{"formula": "Co6AlGa intermetallic", "sg": "P4/mmm, tetragonal", "case": "+0.75% biaxial strain parallel to (110)", "xc": "CHGNet 0.3.0 (machine-learned potential)", "remark": "doubtful: it relaxed to a cell whose proportions differ from the given one's by over 8%", "energy relative to the unstrained structure [meV/atom]": 1.004, "average in-plane normal stress (+ tensile, − compressive) [GPa]": 1.884}
{"formula": "PdIn5 intermetallic", "sg": "P4/mmm, tetragonal", "xc": "PET-OMat-S (machine-learned potential)", "lowest optical-branch frequency at the BZ center (negative for an imaginary mode) [cm-1]": 51.87}